[PBE+U] LiFeSnO4 [C2], on the lattice of LiFeTiO4: maximum atom-resolved spin moment = 4.072 μB
[rigid-ion Morse (force field)] BaAl2SnO6 [No. 155] (remark: without LO-TO splitting): maximum zone-center phonon frequency (no LO-TO splitting) = 847 1/cm